When the reaction Hf(MeCp)2Me2 → Hf(MeCp)2Me* + Me* (Hf(MeCp)2Me2 = dimethylbis(methylcyclopentadienyl)hafnium) on monoclinic ZrO2(-111), hydroxylated (4.5 bridging OH per nm²) (supercell area of 1.33 nm²) is calculated with r2SCAN+rVV10, the Bader charge of the reacting Zr atom at the transition state is 2.64 e, the Bader charge of the reacting O atom at the transition state is -1.29 e, the Bader charge of the reacting Hf atom at the transition state is 2.21 e and the Bader charge of the reacting C atom at the transition state is -0.56 e.
When the reaction Zr(NMe2)4 → Zr(NMe2)3* + NMe2* (Zr(NMe2)4 = tetrakis(dimethylamido)zirconium) on clean Co(0001) (supercell area of 0.84 nm²) is calculated with r2SCAN+rVV10 (remark: crowded by its periodic images), the Bader charge of the reacting Zr atom at the transition state is 2.19 e and the Bader charge of the reacting N atom at the transition state is -1.15 e.
When the reaction N-H* + ZrCp(NMe2)3 → N-Zr(NMe2)3* + CpH (ZrCp(NMe2)3 = (cyclopentadienyl)tris(dimethylamido)zirconium) on a-Si3N4 with an areal density of 4.3 per nm² for NH2 and 4.3 per nm² for NH (supercell area of 1.16 nm²) is calculated with r2SCAN+rVV10 (remark: one patch of a glass that a learned potential made; the slab has a lower form), the Bader charge of the reacting Zr atom at the transition state is 2.42 e.
When the ligand transfer F* + SiCl4 → Cl* + SiFCl3, which hands Cl to a top Zr atom (originally bonded to 6 F) on β-ZrF4 (-111) surface (cell area 1.80 nm²) is calculated with r2SCAN+rVV10, the Bader charge of the reacting Zr atom at the transition state is 2.85 e, the Bader charge of the reacting F atom at the transition state is -0.84 e, the Bader charge of the reacting Si atom at the transition state is 3.04 e and the Bader charge of the reacting Cl atom at the transition state is -0.64 e.
When the reaction O-Zr(C5H5)(NMe2)2* + H → O-Zr(C5H5)(NMe2)* + HNMe2 (ligand's removal by a hydrogen atom; following O-H* + ZrCp(NMe2)3 → O-Zr(C5H5)(NMe2)2* + HNMe2; the grafted Zr is bonded to one O of the surface) on OH-terminated α-cristobalite SiO2(101), 4.9 single SiOH/nm² (surface supercell of 1.63 nm²) is calculated with r2SCAN+rVV10, the Bader charge of the reacting Zr atom at the transition state is 2.27 e, the Bader charge of the reacting N atom at the transition state is -1.07 e and the Bader charge of the reacting H atom at the transition state is -0.12 e.